{"formula": "intermetallic Mo5V3", "sg": "Cmmm, No. 65", "xc": "LDA", "electronic DOS in a window of about ±0.2 eV centered on the Fermi energy [states/eV per atom]": 0.537}
{"formula": "hafnium titanium vanadium nitride HfTiV2N4", "sg": "Pmm2, No. 25", "case": "under uniaxial strain of -0.8% in the [001] direction", "xc": "r2SCAN", "electronic DOS in a window of about ±0.2 eV centered on the Fermi energy [states/eV per atom]": 0.594, "E_strain [meV atom⁻¹]": 0.839, "longitudinal stress in uniaxial tension (+) or compression (−) [GPa]": -3.432}
{"formula": "Ga4AlN2As3", "sg": "R3m, No. 160", "xc": "r2SCAN+rVV10", "electronic DOS in a window of about ±0.2 eV centered on the Fermi energy [states/eV per atom]": 0.059}
{"formula": "NbSn2S4Se2", "sg": "P3m1", "xc": "vdW-DF2", "electronic DOS in a window of about ±0.2 eV centered on the Fermi energy [states/eV per atom]": 0.387}